Calculated properties

compound  space group  case  experiment  theory  remark  result
CaB₂N₃H₁₃  P2₁/c  -  -  HSE06+D3  -  calculated largest eigenvalue gap in the neighborhood of the Fermi level 6.122 eV; calculated energy gap between occupied and unoccupied states 6.122 eV
MgPtGa₃  I4mm  Li substituting for Mg, 11.1% Li  -  DFT-HSE06  -  density of electronic states g(E) within roughly 0.4 eV on either side of the Fermi level 0.288 states/eV per atom
IrNi₄Zn₅  P4/mmm  -  -  DFT-PBEsol  -  density of electronic states g(E) within roughly 0.2 eV on either side of the Fermi level 0.414 states/eV per atom
K₂VCl₃F  Immm  (010) surface, 12.2 Å film  -  DFT-r2SCAN  not the ground state  ionization energy 3.12 eV
Cs₅AuBr₄  I4/mmm  (110) surface, 14.4 Å film  -  AM05  -  ionization energy 4.41 eV
CdZn₂Se₂Te  P3m1  neutral Zn vacancy (next to 1 Se and 3 Te), 24-atom cell, from the pure elements  -  DFT-PBEsol  doubtful  formation energy E_f 2.31 eV
Hf₅BN₄  I4/m  O substituting for N, 1 in 12  -  r2SCAN+D3(BJ)  -  density of electronic states g(E) within roughly 0.4 eV on either side of the Fermi level 0.241 states/eV per atom
YMoN₃  Pmc2₁  -  -  SevenNet-l3i5 (machine-learned potential)  -  G_VRH 43.91 GPa; modulus of elasticity (Hill average) 115.4 GPa; Poisson's ratio from the Hill-averaged bulk and shear moduli 0.314; longitudinal wave speed cL in a polycrystal 5.385 km s⁻¹; aggregate shear-wave velocity VS 2.802 km s⁻¹; Debye temperature ΘD from the average sound velocity 392.3 K
CaAuZnGa₂  Imm2  neutral Au on the Ga site (4-fold site), 25-atom cell, from the pure elements  -  r2SCAN+SOC  doubtful: it includes the strain energy of another functional's geometry  formation energy E_f 0.00 eV
RhPtGa₄  P4/mmm  -  -  DFT-HSE06  -  density of electronic states g(E) within roughly 0.4 eV on either side of the Fermi level 0.377 states/eV per atom
full-Heusler MnFe₂Si  -  Sn substituting for Mn, 1 in 8  -  PBEsol+DMFT  -  highest long-lived on-site d-electron moment in the paramagnetic (PM) phase 2.821 μB; largest instantaneous d-electron local moment 3.128 μB
Sr4Ta2PN5  P1  close pair  -  DFT-r2SCAN  -  pairwise interaction energy ΔE_int (positive = repulsive) -0.649 eV
CaAuGa₆  P4/mmm  Cu substituting for Au, 1 in 4  -  DFT-PBEsol  -  energy of substitution 0.35 eV
CsPdBr₃  C2/m  (010) surface, 5.4 Å film  -  HSE12+SOC  -  calculated Eg (direct) 3.502 eV
KLi₂F₃  I4/mmm  -  -  DFT-HSE06  -  ΔEf -2.96 eV/atom
TiRhCu  I4mm  -  -  DFT-r2SCAN  -  density of electronic states g(E) within roughly 0.4 eV on either side of the Fermi level 0.493 states/eV per atom
Ta5RhPt4  P4/mmm  neutral Pt vacancy (site 2 of 2), 40-atom cell, from the pure elements  -  DFT-r2SCAN  -  formation energy E_f 3.68 eV
WCrB  Immm  -  -  DFT-HSE06  -  calculated energy band gap 0.00 eV
Cs₂SiH₆  Fm-3m  -  -  DFT (LDA)  -  conduction-band effective mass 0.43 m_e
ε-TaN  P-62m  Ru substituting for Ta (6-fold site), 1 in 18  -  r2SCAN-L  -  density of electronic states g(E) within roughly 0.4 eV on either side of the Fermi level 0.175 states/eV per atom
NaCrSe₂  R3m  -  NaCrSe2 (R-3m): ordered moment 2.36 μB (for Cr, powder neutron diffraction)  DFT (LDA)  -  harmonic average of the effective mass of holes over crystal directions 3.951 m_e; maximum local spin moment 3.362 μB
Y2IrNi  P4/mmm  -  -  TASK  -  density of electronic states g(E) within roughly 0.4 eV on either side of the Fermi level 0.487 states/eV per atom
InGa₄AlP₆  C2  Mg substituting for In, 1 in 4  -  DFT-HSE06  -  calculated largest eigenvalue gap in the neighborhood of the Fermi level 2.244 eV; calculated energy gap between occupied and unoccupied states 0.000 eV
Cu₂HgSiS₃Se  Cm  (010) surface, 7.8 Å film  -  DFT-HSE06  -  surface formation energy 0.37 J/m^2
Cs2TaF2Br4  C2/m  (110) surface, 18.3 Å film  -  DFT-HSE06  doubtful: it includes the strain energy of another functional's geometry  surface formation energy 0.05 J/m^2
NaCr₃O₈  C2/m  P substituting for O (site 3 of 3), 1 in 24  -  r2SCAN+rVV10  -  energy of substitution 5.27 eV
WCrFe  Imma  Nb substituting for W, 1 in 12  -  rev-vdW-DF2  -  density of electronic states g(E) within roughly 0.4 eV on either side of the Fermi level 1.188 states/eV per atom
Hg₂Zn₃Se₃Te₂  Cm  -  -  DFT-PBEsol  -  V/N 26.9 Å³ per atom
MgNb₂Ir₃  P4/mmm  (110) surface, 8.2 Å film  -  DFT-HSE06  doubtful: it includes the strain energy of another functional's geometry  surface formation energy 2.44 J/m^2
Pb₂SnSSe₂  Imm2  (010) surface, 12.0 Å film  -  DFT-r2SCAN  -  conduction band minimum below the vacuum level 3.17 eV
TaNbRu5Co  P4/mmm  neutral Nb-on-Ta antisite, 32-atom cell  -  r2SCAN+rVV10+SOC  -  density of electronic states g(E) within roughly 0.4 eV on either side of the Fermi level 1.050 states/eV per atom
Y₅Co₂Si  Fmmm  Cu substituting for Co (site 1 of 2), 1 in 8  -  DFT-r2SCAN  -  energy of substitution -0.37 eV